compound, symmetry, system, method, result
Y2IrPd3Ga4, P-4m2, -, rMGGAC, density of electronic states g(E) within roughly 0.4 eV on either side of the Fermi level 0.508 states/eV per atom
Fe7GaAl4, P-3m1, "Cd substituting for Al (next to 1 Al, 10 Fe and 3 Ga), 1 in 12", r2SCAN meta-GGA, density of electronic states g(E) within roughly 0.4 eV on either side of the Fermi level 0.516 states/eV per atom; spin polarization near the Fermi level -39.36 %; net μ_spin per cell 51.27 Bohr magnetons; highest spin magnetic moment among all atomic sites 2.723 Bohr magnetons
Sc4GeSe3, I4/mmm, "neutral Se vacancy (site 2 of 2), 32 atoms per supercell", HSE06 hybrid DFT, density of electronic states g(E) within roughly 0.4 eV on either side of the Fermi level 0.344 states/eV per atom
Ti3Nb2VN6, Pmm2, "Bi substituting for Nb (site 1 of 2), 1 in 8", r2SCAN meta-GGA, density of electronic states g(E) within roughly 0.4 eV on either side of the Fermi level 0.442 states/eV per atom